Formula  Space group  Case  Method  Energy per unit area to pull the two half-crystals rigidly apart by 0.15 Å [J m⁻²]  Energy per unit area to pull the two half-crystals rigidly apart by 0.3 Å [J m⁻²]  Energy per unit area to pull the two half-crystals rigidly apart by 0.45 Å [J m⁻²]  Energy per unit area to pull the two half-crystals rigidly apart by 0.56 Å [J m⁻²]  Energy per unit area to pull the two half-crystals rigidly apart by 0.6 Å [J m⁻²]  Energy per unit area to pull the two half-crystals rigidly apart by 0.8 Å [J m⁻²]
SiC  P63mc  cleavage on the (11-20) plane, 4H polytype, cut between atomic planes 1.54 Å apart, with Si and C outermost on both sides  r²SCAN  0.261  0.882  1.685  2.318  2.550  3.675